First-principles data

1. low-cristobalite SiO2 (101) facet terminated by single silanols at 4.9/nm², C atom (in a molecule with no bond to the surface; bonded to 3 H and C; one of 2 alike) of intact adsorbed iPrOH, coverage 0.61 × 10¹⁴ cm⁻²: PBEsol ΔSCF on r2SCAN+rVV10 geometries (remark: its lab check passed, but had no case like this) C 1s core-electron binding energy (CEBE) from the adsorbate-free substrate's vacuum level on a scale anchored to one measured line 290.70 eV
2. hydroxylated (0001) surface of α-Al2O3 with a bridging OH density of 15.3 nm⁻², C atom (bonded to 2 H, O and C; one of 4 alike) of intact adsorbed Hf(OEt)4, coverage 0.73 × 10¹⁴ cm⁻²: PBEsol ΔSCF on r2SCAN+rVV10 geometries (remark: its lab check passed, but had no case like this) C 1s core-electron binding energy (CEBE) from the adsorbate-free substrate's vacuum level on a scale anchored to one measured line 290.92 eV
3. pristine Ru(0001), C atom (bonded to 3 H and S) of intact adsorbed MeSH, coverage 0.99 × 10¹⁴ cm⁻²: RPBE ΔSCF on r2SCAN+rVV10 geometries (remark: its lab check passed, but had no case like this; at best metastable, as a reacted form is lower) BE(C 1s) relative to the Fermi edge with single-line experimental calibration 284.94 eV
4. Si(100)-(2×1), with one H on each dimer atom, C atom (in C5H5Ru; bonded to H, 2 C and Ru; one of 5 alike) of the adsorbed product of the step Si-H* + RuCp2 → Si-Ru(C5H5)* + CpH, coverage 0.85 per nm²: PBEsol ΔSCF on r2SCAN+rVV10 geometries (remark: its lab check passed, but had no case like this; the product may have lower forms; less sure, as electrons probably drifted into a level that the hole pulls down) C 1s core-electron binding energy (CEBE) from the adsorbate-free substrate's vacuum level on a scale anchored to one measured line 289.74 eV